Crystal; System; Method; Remark; O K-edge XAS peak cross-section (1st of 5 peaks) [Mb]; O K-edge XANES peak height (absolute cross section, 2nd of 5 peaks) [Mb]; O K-edge absorption cross section at the 3rd of 5 peaks [Mb]; Photoabsorption cross-section σ at O K-edge peak 4 of 5 [Mb]; Photoabsorption cross-section σ at O K-edge peak 5 of 5 [Mb]
low-density a-InGaZnO4 (ρ = 5.24 g/cm³); "O atom (neighbours Ga at 1.88 Å (which has 4 O), Ga at 1.92 Å (5 O), In at 2.11 Å (4 O); 3.41 Å from the defect) at an O vacancy (charge 0; the missing O was bonded to 2 In and 2 Zn; nearest metals In at 1.8 Å, In at 2.2 Å, Zn at 2.5 Å and Zn at 2.6 Å), spectral broadening 1 eV, measured ZnO peak used as the energy calibration standard"; r²SCAN with a full core hole; "not checked against measurements; a learned potential made the glass"; 1.04; 1.03; 0.65; 0.45; 0.41